Computed values

MgHgSe2 (space group P3m1) was studied in MACE-MPA-0 (machine-learned potential), where its average volume per atom equals 29.1 Å3/atom. Al3As2Sb (space group I-4m2) (+1.5% uniaxial strain along [001]) was studied in GGA-PBE, where its average volume per atom equals 25.8 Å3/atom. Zr₂HfTaGe₄ (space group Pmmm) (biaxially strained by -1% in the (010) plane) was studied in PET-OMAD-S (machine-learned potential), where its average volume per atom equals 17.7 Å3/atom. Within PET-MAD-S 1.6 (machine-learned potential), ZrNiAl (space group P6̄2m) (biaxially strained by -1.5% in the (0001) plane) is found to have an average volume per atom of 15.9 Å3/atom.